Calculated properties

Calculations on In-site Sn neighboring O-site C in bixbyite In$_{2}$O$_{3}$ (charge 0, spin 1/2, on the In site with 6 O at a mean 2.18 Å, about C1 symmetry, nucleus: O with 1 Sn at 2.16 Å and 3 In at 2.16 to 2.29 Å, 2.88 Å from the atom with the most spin) with PBEsol on HSE06 geometries yield a ¹⁷O A$_{iso}$ of -23.2 MHz, a uniaxial hyperfine constant b of the oxygen-17 nucleus (A∥ = a + 2b) of -9.72 MHz, a ¹⁷O C$_{Q}$ of 1.73 MHz and a spin density integrated over the atom's Voronoi cell of 0.060 electrons. With ωB97M-V/SMD//B3LYP-D4, we obtain for Si(OH)$_{3}$–CH$_{3}$ + OH⁻(aq) (Si–C cleavage, low-k SiCOH cluster model) (microsolvated by 2 extra waters, 1 mol/L etchant, associative route) (remark: this method missed its lab check) a Gibbs free energy of the reactant complex relative to the separated reactants at 25 °C of -9.1 kJ/mol, a ΔG of TS1 for Si-O bond formation at 25 °C with respect to the separate reactants of 38.2 kJ/mol, a ΔG$_{IM}$ relative to the sum of the isolated reactants (adduct intermediate, T = 25 °C) of 25.4 kJ/mol, a Gibbs energy at 25 °C of the second transition state, where the Si–C bond is cleaved and hydrogen is transferred, referenced to infinitely separated reactants of 113.4 kJ/mol and a relative Gibbs energy of the post-reaction complex (25 °C, separated reactants as zero) of -99.6 kJ/mol. Calculations on an N atom (in C8H24N4Ta; bonded to 2 C and Ta; N-C 1.44 to 1.45 Å, N-Ta 2.04 Å; one of 2 alike) of reacted Ta(NMe2)5 (split into C8H24FN4Ta (with F from the slab, with no bond to the surface) and C2H6N (on Si)) on 2×1-reconstructed Si(100) slab with both atoms of every dimer singly F-terminated (adsorbed at a surface density of 0.85 × 10¹⁴ per cm²) with HSE06 ΔSCF on r2SCAN+rVV10 geometries (remark: its lab check passed, but had no case like this; other products may be lower) yield a N 1s binding energy (referenced to the vacuum level of the adsorbate-free surface, calibrated to one measured line) of 403.17 eV. With DD-PBE0, we obtain for V_O defect in amorphous In-Si-Zn oxide, In/Si/Zn = 3/1/2 (Fermi level at the conduction band edge, relative to ½O$_{2}$) (remark: a learned potential made the glass; not checked against measurements; some of its traps are shallow in r2SCAN, and may ionise in a larger cell) a standard deviation of the defect formation energy across sites (q = 0) of 0.72 eV. With r2SCAN meta-GGA, we obtain for InAs (No. 216) (under (111)[$\bar{1}$$\bar{1}$2] shear, all other stress components relaxed) an In-As bond length (most elongated bond of this type) under a shear strain of 38.5% of 2.874 angstrom. Calculations on the etch step *AlCl2 + Cl2(g) → *AlCl2-Cl + Cl (on 1 Al and 1 N), where Cl is shared with Al (Cl2 splitting its Cl-Cl bond; once the site has reacted with 2 Cl2) on clean AlN(10$\bar{1}$0) slab (0.93 nm² supercell) with RPBE//r2SCAN+rVV10 (remark: not checked against measurements; a barrierless path may exist; a higher saddle may lie on the way; a lower path may exist; other bonds change too; the product is barely a minimum; the product isn't quite the equation's; the saddle covers only a later part of the step; the saddle covers only part of the step) yield a reverse barrier of 0.00 eV. Calculations on RuCl2(CO)3 adsorbed on Ru(0001) precovered with 7.9 CO per nm² (1.02 nm² cell) with r2SCAN+rVV10//rev-vdW-DF2 (remark: the same calculation in rev-vdW-DF2 missed its lab check on clean surfaces; an adsorbed state may be short-lived; it may split as it lands) yield an adsorption energy penalty vs. the clean surface (positive = weaker binding) of 2.17 eV. Calculations on one F atom on a free-standing h-BN sheet, one layer thick, with a Stone–Wales bond-rotation defect (relaxed defect with distinct sides, one designated upper) with rev-vdW-DF2 on r2SCAN+rVV10 geometries (remark: r2SCAN+rVV10 missed the one such barrier measured; bonds of the sheet break open; the atom heals the defect; partly strain, at r2SCAN+rVV10's lattice constant) yield a permeation barrier from above, referenced to the landing site of 3.45 eV, an E$_{b}$ (from below, from the landing site) of 3.45 eV, an energy at the permeation saddle point (free-atom limit taken as zero) of -0.07 eV, a transition-state energy for passing through the sheet, relative to ½ F$_{2}$ of 1.11 eV and an energy relative to an adatom on the pristine sheet, at the transition state for passing through of 2.01 eV.